DFT results

Within DFT (r2SCAN), one chlorine atom introduced into the amorphous W4N structure (in one cell, at the most stable site, with nearby atoms W 2.41, W 2.44, W 2.46, W 2.54, N 2.76, W 2.91, W 2.94 Å away, without zero-point energy) (remark: not checked against measurements; a most stable site has a host atom moved to another place, and a lower one may have been missed; a learned potential made the glass) is found to have an incorporation energy per atom at the most stable site (Cl2 gas reference) of 1.03 eV.